Computed values

formula	space group	case	functional	remark	result
MoW2Si6	#12	(001) facet, 8.9 Å thick film	DFT (PBE)	-	mean NN distance 2.532 Å; extent of the slab's atomic coordinates along the surface normal 8.081 Å; min. internuclear distance 2.454 Å
PtTe	#166	bromine on the tellurium site (BrTe), 1 of 14 replaced	r2SCAN+D3(BJ)	-	a-axis lattice constant 3.953 Å; c-axis lattice parameter 20.17 Å; average distance from the impurity site to the 3 nearest atoms 2.639 Å; volumetric strain based on volume per atom -0.165 %
Hf3Si3N8	R3	Ge substituting for N (next to 2 Si), 1 in 16	DFT-LDA	doubtful: the moment doesn't fit the electron count, so bands are partly filled on this k-mesh	net spin magnetization integrated over the cell 0.841 μ_B; maximum spin magnetic moment on a single atom 0.165 μ_B
beta-NaFeO2-type magnesium silicon nitride	-	(100) facet, 10.6 Å thick film	PET-OMAD-S (machine-learned potential)	-	specific surface energy 2.0 J/m^2